{"compound": "tetragonal ordered Mn3Si0.5Ge0.5", "space_group": "#123", "method": "r²SCAN+rVV10", "remark": "doubtful: the cells may be in different spin or electronic states, so their differences needn't come from the stated change", "magnetic moment [μB per atom]": 1.78}
{"compound": "Cr3Ni3C2N2", "space_group": "Cm", "method": "AM05", "magnetic moment [μB per atom]": 0.01}
{"compound": "hexagonal Ir3Co(11-20) surface", "space_group": "#187", "system": "6.7 Å film", "method": "DFT-r2SCAN", "magnetic moment [μB per atom]": 0.80}
{"compound": "Co2PdPtNi5", "space_group": "Cm", "method": "DFT-r2SCAN", "magnetic moment [μB per atom]": 0.93}
{"compound": "monoclinic V2Sn3Se10", "space_group": "#12", "system": "atomically thin sheet, 2 layers", "method": "DFT-r2SCAN", "magnetic moment [μB per atom]": 0.14}
{"compound": "Y6Ru5Ag", "system": "(001) film, about 7 Å thick ({110} on the underlying cubic axes), with Fe for the outermost Ru", "method": "DFT (LDA)", "magnetic moment [μB per atom]": 0.60}
{"compound": "monoclinic Co2P2O7 (cobalt pyrophosphate)", "space_group": "#14", "system": "(010) slab, 14.5 Å film", "method": "r²SCAN+rVV10", "remark": "not the ground state", "magnetic moment [μB per atom]": 0.55}
{"compound": "monoclinic VSnSSe3", "space_group": "#6", "system": "atomically thin sheet, 2 layers", "method": "BEEF-vdW", "magnetic moment [μB per atom]": 0.15}
{"compound": "PdFe2CoNi", "space_group": "P4mm", "method": "DFT-PBEsol", "magnetic moment [μB per atom]": 1.64}
{"compound": "monoclinic IrPt7Ni2", "space_group": "#8", "method": "SOGGA", "magnetic moment [μB per atom]": 0.22}
{"compound": "Co8Si", "space_group": "I4/mmm", "system": "(110) surface, 20.8 Å film", "method": "DFT-PBEsol", "magnetic moment [μB per atom]": 1.25}
{"compound": "tetragonal DyCuOSe(100) surface", "space_group": "#129", "system": "3.8 Å film", "method": "DFT-PBEsol", "remark": "not the ground state", "magnetic moment [μB per atom]": 1.22}
{"compound": "monoclinic FeIr4Rh3(010) surface", "space_group": "#12", "system": "6.7 Å film", "method": "optB88-vdW", "remark": "doubtful", "magnetic moment [μB per atom]": 0.34}
{"compound": "trigonal Yb2GdIn3", "space_group": "#164", "method": "DFT-HSE06", "magnetic moment [μB per atom]": 1.21}
{"compound": "tetragonal Mn2FeAl3(110) surface", "space_group": "#123", "system": "4.0 Å film", "method": "vdW-DF", "magnetic moment [μB per atom]": 1.31}
{"compound": "Hf4Mn2Fe3Co3", "space_group": "P-1", "method": "BEEF-vdW", "magnetic moment [μB per atom]": 0.72}
{"compound": "orthorhombic Co6Ni3Cu", "space_group": "#38", "method": "DFT-r2SCAN", "magnetic moment [μB per atom]": 1.33}
{"compound": "TbRu2P2", "space_group": "I4/mmm", "method": "HISS", "magnetic moment [μB per atom]": 1.22}
{"compound": "monoclinic MnCoPtNi6", "space_group": "#8", "method": "DFT-r2SCAN", "magnetic moment [μB per atom]": 1.12}
{"compound": "CrI3", "space_group": "R-3", "system": "sheet, 2 layers", "method": "DFT (LDA)", "magnetic moment [μB per atom]": 0.75}
{"compound": "Ti2FeIr2PdZnGa", "space_group": "I212121", "method": "DFT-r2SCAN", "magnetic moment [μB per atom]": 0.06}
{"compound": "trigonal Fe6Co5Ni", "space_group": "#164", "method": "SOGGA", "magnetic moment [μB per atom]": 2.14}
{"compound": "tetragonal NbMo2CrN2", "space_group": "#99", "method": "DFT-PBEsol", "magnetic moment [μB per atom]": 0.28}
{"compound": "tetragonal CaMnRuSi2(100) surface", "space_group": "#119", "system": "6.0 Å film", "method": "HISS", "magnetic moment [μB per atom]": 0.82}
{"compound": "rhombohedral Co3Ni(11-20) surface", "space_group": "#166", "system": "4.9 Å film", "method": "DFT-HSE06", "magnetic moment [μB per atom]": 1.68}
{"compound": "Fe2Co3", "system": "(0001)-oriented slab, about 10 Å thick ({111} on the underlying cubic axes), with Ru for the outermost Fe", "method": "BEEF-vdW", "magnetic moment [μB per atom]": 0.85}
{"compound": "corundum-type vanadium sesquioxide", "space_group": "#167", "method": "DFT-PBEsol", "magnetic moment [μB per atom]": 0.44}
{"compound": "tetragonal PtNi5(101) surface", "space_group": "#123", "system": "12.5 Å film", "method": "mBEEF", "magnetic moment [μB per atom]": 0.73}
{"compound": "tetragonal EuFe2Si2(101) surface", "space_group": "#139", "system": "3.6 Å film", "method": "DFT-r2SCAN", "magnetic moment [μB per atom]": 2.12}
{"compound": "tetragonal FrK2CrO4(100) surface", "space_group": "#121", "system": "15.9 Å film", "method": "DFT-r2SCAN", "magnetic moment [μB per atom]": 0.12}
{"compound": "monoclinic Ni5Ge(100) surface", "space_group": "#12", "system": "11.0 Å film", "method": "DFT-r2SCAN", "magnetic moment [μB per atom]": 0.35}
{"compound": "Sc3Co2Pd", "space_group": "P4/mmm", "system": "(110) surface, 6.7 Å film", "method": "r²SCAN+rVV10", "magnetic moment [μB per atom]": 0.14}